At the r²SCAN level, the (110) surface plane of FePt₅Zn₄ [#123] (thickness t = 6.0 Å) shows a net spin moment of 0.37 Bohr magnetons per atom. According to GGA-PBEsol, the (11-20) surface of InMnVF6 [P312] (5.5 Å film) has a net spin moment of 0.78 Bohr magnetons per atom.